Calculated properties

compound, symmetry, system, theory, result
hexagonal CsSnSb, No. 186, -, r²SCAN, calculated E_g 0.4 eV
La6MoO12, R-3, -, RS-DDH, calculated largest gap near E_F 4.434 eV; calculated highest occupied to lowest unoccupied eigenvalue gap 4.434 eV
NaAlF4, Cmcm, "(110) surface, 3.5 Å film", GGA-PBEsol, calculated E_g (direct) 6.106 eV
PrCd₂, -, "(101̄0)-oriented slab, ~9 Å thick, outermost Cd replaced by Li", GGA-PBEsol, E_vac − E_F 3.5 eV